Computed values

Ca2GeSnSr4Te8 [C2/m]
functional: hybrid DFT (HSE06)
theoretical density: 4.960 g/cc
average nearest-neighbor distance: 3.196 Å
lattice parameter along the a axis: 15.94 Å
b-axis length: 9.183 Å
lattice constant c: 9.207 Å
angle β between the conventional lattice vectors a and c: 125.3 degrees

In3GaAs2Sb2 [Pmm2], Te substituting for Sb, 1 in 8
functional: vdW-DF2
remark: doubtful: it includes the strain energy of another functional's geometry
substitutional energy: -0.35 eV

SrGe2 [Pnma]
functional: RS-DDH
calculated largest energy gap near the Fermi level: 0.695 eV
calculated HOMO-LUMO gap: 0.695 eV

Al4La3LuO12 [Im-3m]
functional: AM05
remark: doubtful
hole conductivity effective mass (directional harmonic mean): 0.849 m_e

MgO4Sn3, neutral V_Mg center in a sheet, 32-atom cell
functional: DFT (PBEsol)
remark: doubtful
electron affinity (EA): 4.78 eV

Ta2Sn [I4/mmm], (001) surface, 9.0 Å film
functional: DFT (PBEsol)
average DOS within approximately ±0.2 eV of the Fermi level: 0.901 states/eV per atom

Co6FeNiPd2 [Amm2]
functional: hybrid DFT (HSE06)
remark: doubtful: it includes the strain energy of another functional's geometry
E_form: -0.04 eV atom⁻¹

SnS [Cmc21], sheet, 1 layer
functional: DFT (r2SCAN)
VBM depth below vacuum: 4.92 eV
experimental value: SnS (Pnma): ionisation energy = 4.71 eV (single crystal, 300 K, XPS)

CaCuSb(11-20) slab [P6_3/mmc], 6.6 Å film
functional: DFT (PBEsol)
electron affinity (EA): 3.81 eV

KLa2O6Ta [R3], Mo_Ta center, 1 in 4
functional: hybrid DFT (HSE06)
substitutional energy: 4.27 eV

Ti2Ni [Fd-3m], Mo substituting for Ti (6-fold site), 1 in 16
functional: DFT (r2SCAN)
average DOS within approximately ±0.4 eV of the Fermi level: 1.274 states/eV per atom

HfS8Sn2Zr [C2/m], neutral Hf_Sn center, 24-atom cell, from the pure elements
functional: PET-MAD-S 1.6+D3(BJ) (machine-learned potential)
energy of formation: -4.01 eV

As2BaO8Zr [P-3], Sn_As center, 1 in 6
functional: DFT (r2SCAN)
substitutional energy: 2.28 eV

Cr4HfNb [F-43m], Co_Cr center, 1 in 16
functional: vdW-DF2
substitutional energy: 0.05 eV

C2Hf4Si [P2_1/m]
functional: HISS
average DOS within approximately ±0.4 eV of the Fermi level: 0.284 states/eV per atom

O2Sc2Sn [I4/mmm]
functional: DFT (PBEsol)
volume per atom: 16.6 A^3/atom

Cl6Fr2InLi [Fm-3m], neutral V_Li center, 40-atom cell
functional: HLE17
remark: doubtful
net spin magnetization integrated over the cell: 0.999 μB

HgSeTeZn [P-4m2], In_Zn center (next to 4 Te), 1 in 8
functional: r2SCAN+SOC
remark: doubtful: it includes the strain energy of another functional's geometry
substitutional energy: 0.89 eV

WMo3Se5Te3 [Pm], neutral W-on-Te antisite (site 3 of 3), 24-atom cell
functional: hybrid DFT (HSE06)
remark: doubtful: the moment doesn't fit the electron count, so bands are partly filled on this k-mesh
calculated largest energy gap near the Fermi level: 0.235 eV
calculated HOMO-LUMO gap: 0.000 eV
net spin magnetization integrated over the cell: 1.5 μB
maximum site-projected spin moment: 0.967 μB

InMg5(10-10) slab [R32], 7.9 Å film
functional: DFT (PBEsol)
average DOS within approximately ±0.2 eV of the Fermi level: 0.457 states/eV per atom

Ca3Ag2Ga [P4/mmm], La substituting for Ca (next to 8 Ag), 16.7% La
functional: GAM
average DOS within approximately ±0.4 eV of the Fermi level: 1.138 states/eV per atom

AlAs5Ga6P2 [Cm], Ge_Ga center (site 6 of 6), 1 in 12
functional: SG4
remark: doubtful: it includes the strain energy of another functional's geometry
substitutional energy: 1.26 eV

Co5MnTi4 [P4/mmm]
functional: DFT (PBEsol)
volume per atom: 12.4 A^3/atom

AgAlS2 [R-3m], (10-10) surface, 10.1 Å film
functional: hybrid DFT (HSE06)
remark: doubtful: it includes the strain energy of another functional's geometry
surface formation energy: 1.12 J m-2